Calculated properties

At the DFT-PBEsol level, monoclinic SnMgGe2N4 (Cm) (+2.4% biaxial strain in the (001) plane) (remark: doubtful) shows a hole effective mass (harmonic mean over directions) of 1.000 m_0 and an energy difference ΔE with respect to the unstrained lattice of 9.398 meV atom⁻¹.
According to WC, a sheet of WMo3SSe7 (-1% biaxial strain in its plane) has a hole effective mass (harmonic mean over directions) of 0.570 m_0.
At the DFT-PBE level, K2TaNbO6 (R3m) (+0.75% biaxial strain in the (0001) plane) (remark: doubtful) shows a hole effective mass (harmonic mean over directions) of 1.655 m_0.
According to DFT-PBE, cubic MgCdGa4O8 (F-43m) (remark: doubtful) has a hole effective mass (harmonic mean over directions) of 3.608 m_0.
According to AM05, cubic NaBaTiBiO6 (F-43m) (remark: doubtful) has a hole effective mass (harmonic mean over directions) of 1.313 m_0.
At the MS2 level, tetragonal CaCdF4 (P4/mmm) (+0.8% biaxial strain in the (100) plane) shows a hole effective mass (harmonic mean over directions) of 2.027 m_0.
At the DFT (LDA) level, tetragonal KMgSb (P4/nmm) (-4.5% biaxial strain in the (110) plane) shows a hole effective mass (harmonic mean over directions) of 0.513 m_0 and a mean biaxial stress (tension positive) of -3.422 GPa.
According to PBE+D3(BJ), defect chalcopyrite ZnIn2Te4 (at 3 GPa) has a hole effective mass (harmonic mean over directions) of 0.162 m_0.
At the RPBE level, monoclinic HfSSe (C2/m) shows a hole effective mass (harmonic mean over directions) of 0.291 m_0.
At the DFT-PBE level, monoclinic GeSi13 (Cm) shows a hole effective mass (harmonic mean over directions) of 0.216 m_0.
According to DFT-r2SCAN, orthorhombic AlB2N3 (Fmm2) has a hole effective mass (harmonic mean over directions) of 1.108 m_0.
At the DFT-PBEsol level, TaNbN2 (Imm2) shows a hole effective mass (harmonic mean over directions) of 0.155 m_0, a shear modulus (VRH average) of 259.8 GPa, a Hill Young's modulus EH of 625.0 GPa, an isotropic Poisson ratio (VRH) of 0.203 and a polycrystalline P-wave velocity of 7.698 km s⁻¹.
At the DFT-PBE level, HfSiC2 (P3m1) shows a hole effective mass (harmonic mean over directions) of 0.816 m_0.
At the DFT-PBE level, cubic SrTiO3 (Pm-3m) (at 6 GPa) (remark: doubtful) shows a hole effective mass (harmonic mean over directions) of 1.125 m_0.
At the DFT-PBE level, monoclinic Y2GeSiO7 (Cm) (remark: doubtful) shows a hole effective mass (harmonic mean over directions) of 3.253 m_0.
At the optB86b-vdW level, monoclinic LaYScBiO6 (Pm) shows a hole effective mass (harmonic mean over directions) of 2.393 m_0.
According to PBE+D4, InTe (P-6m2) (-1.5% biaxial strain in the (0001) plane) has a hole effective mass (harmonic mean over directions) of 0.132 m_0, an energy difference ΔE with respect to the unstrained lattice of 3.127 meV atom⁻¹ and a mean biaxial stress (tension positive) of -0.984 GPa. Experimentally, unstrained InTe (tetragonal, I4/mcm) has a hole mass of 0.26 m_e.
At the DFT (LDA) level, SnGe2SiO8 (Imm2) (at 12 GPa) shows a hole effective mass (harmonic mean over directions) of 1.229 m_0.
At the mBJ level, monoclinic LaAlO3 (P21/m) (remark: doubtful) shows a hole effective mass (harmonic mean over directions) of 1.737 m_0.
According to DFT-PBE, orthorhombic Sr2ZrO4 (Pbam) (-1% biaxial strain in the (010) plane) (remark: doubtful) has a hole effective mass (harmonic mean over directions) of 1.429 m_0.
At the mBJ level, Lu2CH2 (I-4m2) shows a hole effective mass (harmonic mean over directions) of 0.590 m_0.
According to PBE+U, cubic CsNaMnF6 (F-43m) (remark: doubtful) has a hole effective mass (harmonic mean over directions) of 3.247 m_0.
According to r2SCAN+rVV10, tetragonal Pb2ScNbO6 (P4/mmm) (on the lattice of Ba2ScNbO6) (remark: doubtful) has a hole effective mass (harmonic mean over directions) of 0.519 m_0.
According to DFT-PBE, chalcopyrite MgSiP2 (-1.5% biaxial strain in the (001) plane) has a hole effective mass (harmonic mean over directions) of 0.352 m_0, an energy difference ΔE with respect to the unstrained lattice of 2.468 meV atom⁻¹ and a mean biaxial stress (tension positive) of -1.257 GPa.